When a C dangling bond with three Si back bonds near the interface of SiO2 on 4H-SiC{0001} polar faces (0.8 Å into the 4H-SiC from interface 2, the C face, (000-1), of 4H-SiC against SiO2, total charge +1, reaction: among the atoms of C-H + H on an anion, a step that breaks O-H and forms C-H) is calculated with HISS + transition-state theory with a kT/h prefactor (remark: one path at one site in one model; a more direct path may be much lower; the reactants have a lower arrangement; the same calculation in HSE06 missed its lab check), the log₁₀ of the forward reaction rate (s⁻¹) including zero-point energy at 125 °C is -6.0 and the log₁₀ of the forward reaction rate (s⁻¹) including zero-point energy at 400 °C is 2.0.